Computed values

SnCs2Br4I2 (space group #139), neutral tin vacancy (V_Sn), relative to the pure elements, supercell of 36 atoms
functional: r²SCAN+D3(BJ)+SOC
remark: doubtful: it includes the strain energy of another functional's geometry
formation energy: 4.05 eV

Al8WHf3 (space group #8), neutral hafnium vacancy (V_Hf) (next to 12 Al, 1 Hf and 3 W), relative to the pure elements, supercell of 36 atoms
functional: PBEsol
formation energy: 2.62 eV

Nb4GeSe8 (space group #2), neutral niobium vacancy (V_Nb) (site 1 of 2), relative to the pure elements, supercell of 26 atoms
functional: HSE06
remark: doubtful: it includes the strain energy of another functional's geometry
formation energy: 3.57 eV

Al2VCl8 (space group #15), neutral aluminum vacancy (Vac_Al), relative to the pure elements, supercell of 44 atoms
functional: HSE06+D3(BJ)
remark: doubtful: it includes the strain energy of another functional's geometry
formation energy: 5.12 eV

In4Co2Sc3 (space group #174), neutral cobalt vacancy (V_Co) (9-fold site), relative to the pure elements, supercell of 27 atoms
functional: HSE06
remark: doubtful: it includes the strain energy of another functional's geometry
formation energy: 1.39 eV

Ca3Cu7Ga2 (space group C2/m), neutral Cu vacancy (7-fold site), 36-atom cell, from the pure elements
functional: HSE06
remark: doubtful: it includes the strain energy of another functional's geometry
formation energy: 0.80 eV

VZr2CN2 (space group #156), neutral carbon vacancy (Vac_C), relative to the pure elements, supercell of 24 atoms
functional: OFR2
remark: doubtful: it includes the strain energy of another functional's geometry
formation energy: 0.95 eV

TaLaN2O (space group #26), neutral nitrogen vacancy (V_N) (4-fold site), relative to the pure elements, supercell of 40 atoms
functional: optB86b-vdW
remark: doubtful: it includes the strain energy of another functional's geometry
formation energy: 3.01 eV

Ni2B (space group #62), neutral interstitial oxygen (O_i), nickel-rich, 24 atoms/cell
functional: r2SCAN
formation energy: 0.83 eV

PtHf2Se4Te2, neutral tellurium vacancy (V_Te) (next to 3 Hf) in a sheet, relative to the pure elements, supercell of 27 atoms
functional: PBEsol
remark: doubtful
formation energy: 1.85 eV

AlIn2P3 (space group #20), neutral aluminum vacancy (V_Al), relative to the pure elements, supercell of 24 atoms
functional: r2SCAN
formation energy: 5.43 eV

Ga6Fe6Hf (space group #71), neutral iron vacancy (V_Fe) (site 2 of 2), relative to the pure elements, supercell of 26 atoms
functional: HSE06
remark: doubtful: it includes the strain energy of another functional's geometry
formation energy: 1.46 eV

PbCd5S3Te3 (space group Cm), neutral S vacancy (site 2 of 3), 36-atom cell, from the pure elements
functional: HSE06
remark: doubtful: it includes the strain energy of another functional's geometry
formation energy: 3.13 eV

Pb7S4Se3 (space group #12), neutral selenium-on-lead antisite (Se_Pb) (site 4 of 4), relative to the pure elements, supercell of 42 atoms
functional: r²SCAN+rVV10
formation energy: 2.58 eV

Sn4TiSe10 (space group #164), neutral tin vacancy (V_Sn) (site 1 of 2), relative to the pure elements, supercell of 45 atoms
functional: LDA
remark: doubtful: it includes the strain energy of another functional's geometry
formation energy: 4.52 eV

CuPt2Y (space group #123), neutral copper-on-yttrium antisite (Cu_Y), relative to the pure elements, supercell of 32 atoms
functional: PET-MAD-S 1.6 (machine-learned potential)
formation energy: 3.04 eV